Simulation summary

[HSE06 hybrid DFT] Zn2TeSe (P3m1), Li on Zn's site, site 1a at 0 0 0: transition level above valence band (0/-1) = 0.08 eV, transition level below conduction band (0/-1) = 1.42 eV
[DD-RSH-CAM] Ba4Hf3O10 (I4/mmm), K on Ba's site, site 4e at 0 0 0.3: transition level above valence band (+1/0) = 1.35 eV, transition level below conduction band (+1/0) = 5.08 eV, transition level above valence band (0/-1) = 1.54 eV, transition level below conduction band (0/-1) = 4.89 eV